formula & symmetry & theory & result \\
\hline
Cs$_{2}$Te$_{2}$S (010) surface & P2$_{1}$, monoclinic & r2SCAN+rVV10 & surface energy γ 0.24 J m⁻² \\
KTaSi$_{2}$O$_{7}$ & P4bm, tetragonal & r2SCAN & K$_{0}$ 122 GPa \\